Computed values

ZrCuSiAs [P4/nmm], (100) surface, film thickness 9.1 Å | PBEsol | surface energy γ: 1.8 J/m^2
pyrite-type RuTe2, (001) surface, film thickness 9.6 Å | SevenNet-0 (machine-learned potential) | surface energy γ: 0.6 J/m^2
Fe4Co [C2/c], (001) surface, film thickness 8.8 Å | r2SCAN (remark: doubtful: it includes the strain energy of another functional's geometry) | surface energy γ: 3.9 J/m^2
NiAs-type CrSb [P63/mmc], (10-10) surface, 7.0 Å film | PBEsol (remark: doubtful: it includes the strain energy of another functional's geometry) | surface energy γ: 1.2 J/m^2
Ni, (110) surface, film thickness 9.8 Å | EAM (force field) | surface energy γ: 2.0 J/m^2; vs experiment: Ni (Fm-3m): mean surface energy 2.28 J/m² (crystal-vapor)
TaW3 [Cmmm], (010) surface, film thickness 6.8 Å | vdW-DF-C09 (remark: doubtful: it includes the strain energy of another functional's geometry) | surface energy γ: 3.8 J/m^2
alpha-PbO2-type SnO2 [Pbcn], (001) surface, film thickness 5.2 Å | r2SCAN | surface energy γ: 1.6 J/m^2
ordered Hg0.5Zn0.5S [P3m1], (11-20) surface, film thickness 7.9 Å | revPBE (remark: doubtful: it includes the strain energy of another functional's geometry) | surface energy γ: 0.1 J/m^2